| Crystal | Space group | Case | Theory | Remark | net spin moment [μB per atom] | observed |
|---|---|---|---|---|---|---|
| RuFe2AlC | P4/mmm, No. 123 | parallel spins | WC | - | 0.33 | - |
| Fe7Ni | Pmmm, No. 47 | - | PBEsol | - | 2.13 | - |
| Fe3Ge | Pm-3m, No. 221 | up-up-down magnetic order | AM05 | - | 0.55 | Fe3Ge (cubic L1_2 (ε1), Pm-3m): saturation moment per atom 1.65 μB (0 K) |
| Rh2AgCu3 | P4/mmm, No. 123 | - | r²SCAN | - | 0.28 | - |
| TiMoTaO6 | P-31c, No. 163 | uniaxial strain ε = -3% along [11-20] | HSE06 | - | 0.33 | - |
| LaSm3N4 | Pm-3m, No. 221 | uniaxial strain ε = -3.6% along [110] | r²SCAN | - | 1.88 | - |
| Nb2Ti3N5 | P-6m2, No. 187 | - | PBEsol | - | 0.09 | - |
| Co7Ir | P4/mmm | - | r²SCAN | doubtful: it relaxed to a cell whose proportions differ from the given one's by over 8% | 1.82 | - |
| Na2MnSnSe4 | I-4, No. 82 | uniaxial strain ε = +2.4% along [001] | PBEsol | - | 0.00 | - |
| RaSrCaFeS6 | F-43m, No. 216 | collinear AFM, moments changing sign from one (111) plane to the next | PBEsol | - | 0.00 | - |
| RhPd3 | Pmmm, No. 47 | - | r²SCAN | doubtful | 0.66 | - |
| Sr2ScFe3O9 | P-3m1, No. 164 | in the Sr2LaFe3O9 lattice | r²SCAN | - | 0.81 | - |
| Zr2VS2Se4 | P3m1, No. 156 | - | r²SCAN | - | 0.12 | - |
| KNiGaF6 | P312, No. 149 | - | PBEsol+U | - | 0.22 | - |
| Nb3NiO8 | Cm, No. 8 | - | r²SCAN | - | 0.17 | - |
| CoRhCl6 | R-3, No. 148 | under an applied pressure of 3 GPa | r²SCAN | - | 0.49 | - |
| Ba4NiAgO8 | Cmmm, No. 65 | uniaxial strain ε = -1% along [100] | r²SCAN | - | 0.05 | - |
| VMo2O8 | P-3m1, No. 164 | - | r²SCAN | - | 0.09 | - |
| InMgTiCl6 | P312, No. 149 | in the InCdTiCl6 lattice | vdW-DF-C09 | - | 0.11 | - |
| ferrous pyrophosphate | P21/c, No. 14 | - | r²SCAN | - | 0.73 | - |
| EuAuP | I-4m2, No. 119 | - | PBEsol | - | 2.30 | - |
| V2SSe3 | Pmn21, No. 31 | - | r2SCAN+rVV10 | - | 0.36 | - |
| PbMn2F6 | P-31m, No. 162 | collinear AFM, moments changing sign from one (0001) plane to the next | optB88-vdW | - | 0.00 | - |
| CrIr7 | Fm-3m, No. 225 | +3% biaxial strain parallel to (111), zero out-of-plane strain | PBEsol | - | 0.21 | - |